Simulation summary

1. Mg3La2YAg3 in Amm2: LAK (remark: doubtful: it includes the strain energy of another functional's geometry) excess enthalpy over a mechanical mixture of P-62m MgLaAg and P-62m MgYAg 7.574 meV atom⁻¹